[harmonic transition-state theory on r2SCAN+rVV10//rev-vdW-DF2] reaction Mo(N(CH3)2)4* → Mo(N(CH3)2)3* + N(CH3)2* on Si-terminated tetragonal MoSi2(112) precovered with 6.1 Cl per nm², 1.65 nm² of surface per periodic cell (remark: the same calculation in rev-vdW-DF2 missed its lab check on clean surfaces' barriers; the surface itself rearranges; the layer rearranges into a higher form than its reference, and a lower one may exist; the search may have missed a lower arrangement of the layer; may include a further rebuilding of the surface; any barrier to entering the layer is left out; may be too fast, as any rise to the separated fragments isn't counted): log10 of the reaction probability per collision from the gas (300 °C, if the layer doesn't block it) = -10.8
[harmonic transition-state theory on RPBE//rev-vdW-DF2] elementary step N2H4* → NH2NH* + H* on NH-covered Ru(0001) with 5.9 preadsorbed NH per nm², 1.02 nm² of surface per periodic cell (remark: any barrier to entering the layer is left out): log10 of the reaction probability per collision from the gas (300 °C, if the layer doesn't block it) = -7.0
[harmonic transition-state theory on optB88-vdW//rev-vdW-DF2] the reaction Rh(CH2CHCH2)3* → Rh(CH2CHCH2)2(CH2CHCH)* + H* on Rh(111) precovered with 12.7 H per nm², 1.57 nm² cell (remark: the same calculation in rev-vdW-DF2 missed its lab check on clean surfaces' barriers; any barrier to entering the layer is left out; may be too fast, as any rise to the separated fragments isn't counted): log10 of the reaction probability per collision from the gas (300 °C, if the layer doesn't block it) = 0.0
[harmonic transition-state theory on optB88-vdW//rev-vdW-DF2] the reaction HCOOH* → COOH* + H* on Mo(110) precovered with 10.7 F per nm², 1.12 nm² cell (remark: the same calculation in rev-vdW-DF2 missed its lab check on clean surfaces' barriers; the layer has a lower arrangement that the search missed; the barrier may be too high, as the path starts above the reactants' lowest state; the layer rearranges into a higher form than its reference, and a lower one may exist; any barrier to entering the layer is left out): log10 of the reaction probability per collision from the gas (300 °C, if the layer doesn't block it) = 0.0